compound  space group  case  theory  result
ZnCuMo2O8  P-1  -  DFT (PBEsol)  volume 11.5 Å³/atom
Hf2IrSi2  P4/mbm, no. 127  (100) facet, slab thickness = 12.4 Å  DFT-LDA  calculated band gap 0.00 eV